hexagonal delafossite YCuO₂, (0001)-plane biaxial strain: -4.5%, cell clamped out of plane by vdW-DF-cx => electron band mass 0.77 mₑ
zinc-blende MnTe, biaxial ε∥ = +0.75%, (111) plane by PBEsol+SOC => net spin moment 2.44 μB per atom
CrNb₂CN₂ (space group P3̄m1, no. 164) by AM05 (remark: doubtful: it includes the strain energy of another functional's geometry) => formation energy per atom -0.86 eV per atom
As8O8Te3S (space group P4/mmm) by PBEsol => density 6.352 g/cc, mean nearest-neighbour (NN) spacing 2.298 Å, lattice constant a 5.106 Å, c 11.45 Å, average distance from the As site to its 4 nearest neighbors 2.117 Å
PoBiBr (space group P3m1, no. 156) by r²SCAN+rVV10 => calculated minimum direct band gap 0.937 eV
scandium zirconium nitride Sc₄ZrN₅ (space group I4/m, no. 87) by r2SCAN => lattice constant a 7.137 Å, c 4.510 Å, density 4.930 g/cc, mean nearest-neighbour (NN) spacing 2.246 Å, minimum first-shell distance around N 2.245 Å, maximum distance from N to its first-shell neighbors 2.268 Å
intermetallic Rb₂K₂ZnBi₂ (space group R3̄m, no. 166) by optB88-vdW => average volume per atom 45.6 A^3/atom
CsTaBr3 (space group P63/mmc), on the lattice of CsTaCl3 by r2SCAN => mean nearest-neighbour (NN) spacing 2.821 Å, average distance from the Br site to its 2 nearest neighbors 2.687 Å